Simulation summary

* molybdenum monophosphide (space group No. 187), +0.5% equibiaxial strain in (0001): optB88-vdW density of electronic states g(E) within roughly 0.2 eV on either side of the Fermi level 0.434 states/eV per atom, average v_F 5.673 10⁵ m/s, Drude ħω_p (rms average over x, y and z) 5.240 eV, intraband plasma energy for polarisation parallel to the basal plane 4.960 eV, free-carrier plasma energy in the c direction 5.760 eV, direction-averaged ρλ 11.42 10⁻¹⁶ Ω m²
* In2Ga (space group C2/m), on the lattice of In2Sn: DFT-PBEsol (remark: doubtful) density of electronic states g(E) within roughly 0.2 eV on either side of the Fermi level 0.479 states/eV per atom
* Y2BiO2 (space group No. 139), -1.2% equibiaxial strain in (100): DFT-PBEsol density of electronic states g(E) within roughly 0.2 eV on either side of the Fermi level 0.120 states/eV per atom, strain energy E_s 1.624 meV atom⁻¹, average in-plane stress (σ_xx + σ_yy)/2 (tensile > 0) -1.261 GPa
* Sc2AsSe (space group P4/mmm): hybrid DFT (HSE06) density of electronic states g(E) within roughly 0.2 eV on either side of the Fermi level 0.271 states/eV per atom, average v_F 8.596 10⁵ m/s
* CaTaIr (space group No. 129): DFT (LDA) density of electronic states g(E) within roughly 0.2 eV on either side of the Fermi level 0.680 states/eV per atom
* SrLaAuGa (space group No. 216), using the CaLaAuGa cell parameters: DFT (LDA) density of electronic states g(E) within roughly 0.2 eV on either side of the Fermi level 0.631 states/eV per atom, average v_F 5.082 10⁵ m/s
* Hf3ZrC4 (space group I4/mmm): hybrid DFT (HSE06) density of electronic states g(E) within roughly 0.2 eV on either side of the Fermi level 0.095 states/eV per atom
* LaCuP (space group I41md), on the lattice of LaRhP: r²SCAN+SOC density of electronic states g(E) within roughly 0.2 eV on either side of the Fermi level 0.627 states/eV per atom
* BaLaAu2As2 (space group No. 164), using the BaLaNi2As2 cell parameters: mBEEF density of electronic states g(E) within roughly 0.2 eV on either side of the Fermi level 0.305 states/eV per atom
* TaNbCu3Al3 (space group No. 99), -1.5% equibiaxial strain in (001): hybrid DFT (HSE06) density of electronic states g(E) within roughly 0.2 eV on either side of the Fermi level 0.333 states/eV per atom, strain energy E_s 5.011 meV atom⁻¹, average in-plane stress (σ_xx + σ_yy)/2 (tensile > 0) -3.700 GPa
* HfTi2NbN4 (space group No. 25), using the HfZr2NbN4 cell parameters: OFR2 density of electronic states g(E) within roughly 0.2 eV on either side of the Fermi level 0.503 states/eV per atom
* Mg2PtSi (space group No. 194), using the Mg2PtAl cell parameters: DFT (r2SCAN) density of electronic states g(E) within roughly 0.2 eV on either side of the Fermi level 0.227 states/eV per atom